Computed values

* (001)-oriented monoclinic W2V2O11 surface [C2/m, #12]: band alignment in G0W0 (on r²SCAN's bands) ionisation energy by G0W0 8.97 eV, electron affinity by G0W0 at the most stable face 6.63 eV
* (100)-oriented monoclinic Zn2SbB3O9 surface [C2/c, #15]: band alignment in G0W0 (on r²SCAN's bands) ionisation energy by G0W0 9.33 eV, electron affinity by G0W0 at the most stable face 4.09 eV
* BiScO4 [P2/c], (101) surface: band alignment in G0W0 (on r²SCAN's bands) (remark: about 1.3 eV less on a face of like energy) ionisation energy by G0W0 8.03 eV, electron affinity by G0W0 at the most stable face 5.28 eV
* (010)-oriented orthorhombic Ga11N11HF surface [Pmn21, #31]: band alignment in G0W0 (on r²SCAN's bands) ionisation energy by G0W0 9.09 eV, electron affinity by G0W0 5.39 eV
* (001)-oriented triclinic MoW3Sn4Ti6O32 surface [P1, #1]: G0W0 from r²SCAN, with the vacuum from r²SCAN (remark: from the mean of two unlike faces) ionisation energy by G0W0 9.86 eV, electron affinity by G0W0 6.54 eV
* Ba2PCl [R-3m], (0001) surface: band alignment in G0W0 (on r²SCAN's bands) (remark: about 0.7 eV less on a face of like energy) ionisation energy by G0W0 4.85 eV, electron affinity by G0W0 at the most stable face 2.57 eV
* Sn(SeO4)2 [P-3], (0001) surface: band alignment in G0W0 (on r²SCAN's bands) ionisation energy by G0W0 11.18 eV, electron affinity by G0W0 6.08 eV
* TiSnO2F4 [P-1], (001) surface: band alignment in G0W0 (on r²SCAN's bands) ionisation energy by G0W0 11.44 eV, electron affinity by G0W0 at the most stable face 5.16 eV
* (0001)-oriented rhombohedral Y3O3SeF surface [R-3m, #166]: band alignment in G0W0 (on r²SCAN's bands) ionisation energy by G0W0 5.81 eV, electron affinity by G0W0 1.70 eV
* monoclinic UO2(SeO4) (uranyl selenate) [P21/c, #14], (001) face: band alignment in G0W0 (on r²SCAN's bands) ionisation energy by G0W0 9.92 eV, electron affinity by G0W0 at the most stable face 4.23 eV
* (111)-oriented monoclinic Ba3PO2N2H surface [C2/c, #15]: G0W0 from r²SCAN, with the vacuum from r²SCAN (remark: about 1.7 eV more on a face of like energy) ionisation energy by G0W0 2.93 eV, electron affinity by G0W0 -1.33 eV
* (001)-oriented tetragonal ReTaO6 surface [P4/n, #85]: band alignment in G0W0 (on r²SCAN's bands) ionisation energy by G0W0 8.49 eV, electron affinity by G0W0 at the most stable face 6.26 eV
* (100)-oriented monoclinic InAuO2F2 surface [P2/m, #10]: band alignment in G0W0 (on r²SCAN's bands) ionisation energy by G0W0 8.77 eV, electron affinity by G0W0 at the most stable face 5.44 eV
* (010)-oriented monoclinic V7Nb5O30 surface [P2, #3]: band alignment in G0W0 (on r²SCAN's bands) ionisation energy by G0W0 9.72 eV, electron affinity by G0W0 at the most stable face 6.59 eV
* LiMgGaO3 [Cmc21], (010) surface, atoms: as cut: band alignment in G0W0 (on r²SCAN's bands) ionisation energy by G0W0 7.50 eV, electron affinity by G0W0 1.75 eV
* orthorhombic Al4CO4 (aluminum tetraoxycarbide) [Cmc21, #36], (100) face: band alignment in G0W0 (on r²SCAN's bands) ionisation energy by G0W0 8.28 eV, electron affinity by G0W0 2.01 eV
* (111)-oriented triclinic MoLiO3 surface [P-1, #2], against: TiO2: band alignment in G0W0 (on r²SCAN's bands) ionisation energy by G0W0 5.51 eV, electron affinity by G0W0 3.04 eV, barrier for electrons from rutile TiO2 by G0W0 at the most stable face 1.75 eV, barrier for holes from rutile TiO2 by G0W0 -2.66 eV, limiting barrier from rutile TiO2 by G0W0 -2.66 eV
* (010)-oriented orthorhombic Ta2TlNaO7 surface [Imma, #74]: band alignment in G0W0 (on r²SCAN's bands) (remark: a learned potential puts a cut that couldn't be used 0.23 J/m² lower) ionisation energy by G0W0 8.08 eV, electron affinity by G0W0 at the most stable face 5.30 eV
* Al2Si9C9O4 [P3m1], (0001) surface: band alignment in G0W0 (on r²SCAN's bands) ionisation energy by G0W0 7.10 eV, electron affinity by G0W0 at the most stable face 5.13 eV
* Ba2WO2N2 [P21/c], (010) surface: G0W0 from r²SCAN, with the vacuum from r²SCAN ionisation energy by G0W0 4.31 eV, electron affinity by G0W0 -0.30 eV
* (110)-oriented tetragonal InCa4TlLi2O8 surface [P4mm, #99]: band alignment in G0W0 (on r²SCAN's bands) ionisation energy by G0W0 4.87 eV, electron affinity by G0W0 3.01 eV, barrier for holes from rutile TiO2 by G0W0 -3.30 eV, limiting barrier from rutile TiO2 by G0W0 -3.30 eV, barrier for electrons from rutile TiO2 by G0W0 at the most stable face 1.77 eV
* SrAl12Sb6Se10 [I-43m], (110) surface: band alignment in G0W0 (on r²SCAN's bands) (remark: from the mean of two faces 0.5 eV apart) ionisation energy by G0W0 6.41 eV, electron affinity by G0W0 3.67 eV
* (001)-oriented orthorhombic LiRbO surface [Pnma, #62]: G0W0 from r²SCAN, with the vacuum from r²SCAN ionisation energy by G0W0 3.55 eV, electron affinity by G0W0 -1.29 eV
* KNa3Pt4As4S8 [P1], (001) surface, against: InP: band alignment in G0W0 (on r²SCAN's bands) (remark: from the mean of two faces 0.4 eV apart) ionisation energy by G0W0 5.52 eV, electron affinity by G0W0 2.88 eV, barrier for electrons from InP by G0W0 at the most stable face 1.66 eV, barrier for holes from InP by G0W0 at the most stable face -0.46 eV, limiting barrier from InP by G0W0 -0.46 eV